Within r2SCAN+rVV10, monoclinic HfO<sub>2</sub>, space group P21/c, doped with strontium (3.12% of cation sites) and containing 1.56% compensating oxygen vacancies (zero stress, one Hf<sub>31</sub>SrO<sub>63</sub> special quasirandom structure (SQS)) is found to have a mean Z* of Sr of 2.68 e, a mean Z* of Hf of 5.11 e and a mean Z* of O of -2.56 e.